[LDA] ScB₅P₆ in Amm2, no. 38 (remark: doubtful: it includes the strain energy of another functional's geometry): heat of formation = 0.19 eV atom⁻¹
[PET-OMAD-S (machine-learned potential)] ordered Zr₀.₁₂₅Hf₀.₈₇₅Si in Pmmm, no. 47: heat of formation = -0.54 eV atom⁻¹
[r²SCAN] Tl₆Sb₅Bi in P4̄m2, no. 115: heat of formation = 0.10 eV atom⁻¹
[LDA] ordered InCl₀.₂₅I₀.₇₅ in P3m1, no. 156: heat of formation = -0.73 eV atom⁻¹
[r²SCAN] ZnTiWO₆ in Cm, no. 8 (remark: doubtful: it includes the strain energy of another functional's geometry): heat of formation = -2.44 eV atom⁻¹
[MS2] nickel monosilicide (NiSi) in Pmmn, no. 59 (remark: doubtful: it includes the strain energy of another functional's geometry): heat of formation = -0.32 eV atom⁻¹ [experiment: NiSi (Pnma): formation enthalpy = -20.5 kcal/mol (298 K, listed as formation energy)]
[PBEsol] ordered ZnS₀.₈₇₅Se₀.₁₂₅ in P3m1, no. 156: heat of formation = -0.79 eV atom⁻¹
[PBE+U] NaFeP2O7 in P21: heat of formation = -2.52 eV atom⁻¹
[r²SCAN] Mn₂OSe in R3̄m, no. 166 (remark: doubtful: it includes the strain energy of another functional's geometry): heat of formation = -1.07 eV atom⁻¹
[SevenNet-0 (machine-learned potential)] MgZn₂O₃ in C222₁, no. 20: heat of formation = -1.86 eV atom⁻¹
[LAK] ScPb2TaO6 in Amm2: heat of formation = -2.73 eV atom⁻¹
[PBE+U] KCoSn₃O₈ in Cm, no. 8: heat of formation = -1.92 eV atom⁻¹
[LDA] ordered Pt₂In₀.₅Ga₀.₅ in P6̄m2, no. 187: heat of formation = -0.40 eV atom⁻¹
[WC] MgPbS₂ in P4/mmm, no. 123 (remark: doubtful: it includes the strain energy of another functional's geometry): heat of formation = -0.87 eV atom⁻¹
[PBE] ordered SrHf₀.₅Zr₀.₅O₃ in Amm2, no. 38: heat of formation = -3.33 eV atom⁻¹
[PBE] Ca₂BiTaO₆ in P4/mmm, no. 123: heat of formation = -2.16 eV atom⁻¹
[PBEsol] rutile NbO2 in P42/mnm (remark: doubtful: it includes the strain energy of another functional's geometry): heat of formation = -2.61 eV atom⁻¹ [experiment: formation enthalpy = -190.9 kcal/mol, or -2.759 eV/atom (tetragonal, TiO2 type, 298 K)]
[MACE-MPA-0 (machine-learned potential)] Sr₃Zr₂O₇ in I4/mmm, no. 139: heat of formation = -3.28 eV atom⁻¹
[RPBE] α-Ga2O3 in R-3c (remark: doubtful: it includes the strain energy of another functional's geometry): heat of formation = -1.59 eV atom⁻¹ [experiment: Ga2O3 (C2/m): formation enthalpy = -1105 kJ/mol, or -2.291 eV/atom]
[r²SCAN] PbGe₃Se₄ in Pm, no. 6 (remark: doubtful: it includes the strain energy of another functional's geometry): heat of formation = -0.30 eV atom⁻¹
[PBE] GeBi₂As₂I₂ in R3̄m, no. 166 (remark: doubtful: it includes the strain energy of another functional's geometry): heat of formation = -0.18 eV atom⁻¹
[MACE-MPA-0 (machine-learned potential)] FeAg in Cmmm, no. 65: heat of formation = 0.45 eV atom⁻¹
[PET-MAD-S 1.6 (machine-learned potential)] InSbSeTe₂ in Imm2, no. 44: heat of formation = -0.14 eV atom⁻¹
[PBEsol] Ge3Si3N8 in Pm (remark: doubtful): heat of formation = -0.64 eV atom⁻¹